[HISS] Ge dangling bond back-bonded to two Ge and one O near the Al2O3/Ge(001) interface, 0.9 Å into the Ge from interface 1, the upper (001) face of Ge against Al2O3, total charge 0, reaction: Ge• + HF → Ge-F + H (remark: one path at one site in one model; the released atom ends up bonded, not free; not checked against measurements): apparent activation energy relative to the separated neutral dangling bond and gas-phase HF = 0.72 eV
[RPBE] arsenic dangling bond with two Ga and one In back-bond neighbors near the interface between Al2O3 and In0.5Ga0.5As(110), 1.0 Å into the In0.5Ga0.5As from interface 1, the upper (110) face of In0.5Ga0.5As against Al2O3, total charge 0, reaction: among the atoms of As• + HF, a step that breaks As-H and forms As-H (remark: one path at one site in one model; a more direct path may be much lower; not checked against measurements): apparent activation energy relative to the separated neutral dangling bond and gas-phase HF = 1.23 eV